When the reaction O-H* + AlMe3 → O-AlMe2* + CH4 (AlMe3 = trimethylaluminium) on model SiOCH: methylated a-SiO2, 2.8 Si-CH3 nm⁻², 1.4 OH nm⁻² (1.45 nm² of surface per supercell) is calculated with HSE06-D3(BJ)//r²SCAN+rVV10 (remark: r2SCAN+rVV10 missed its lab check on barriers; one patch of a glass that a learned potential made; the slab may have a lower form), the activation barrier from the adsorbed state is 0.39 eV and the apparent barrier (transition state vs. separated reactants) is -0.64 eV. We ran HSE06-D3(BJ)//r²SCAN+rVV10 with a CCSD(T) cluster correction on the etch step H2O2(g) → H2O (near the surface, with no covalent bond to it) + O (on its neighbour Si and the site's own Si), with the surface's Si-Si (the named bond) parted (the first reaction of H2O2 near the Si-Si back bond of (*Si)2Si(OH)2; once the site has reacted with 1 H2O) on mono-H-terminated Si(100)-(2×1) (one H bonded to each dimer atom) (periodic surface cell, 1.18 nm² in area) (remark: r2SCAN+rVV10 missed its lab check on barriers; another bond may react more easily) and found that its activation energy from the adsorbed state is 1.05 eV, its energy of the transition state relative to the isolated reactants is 0.50 eV and its activation barrier in the reverse direction is 6.41 eV.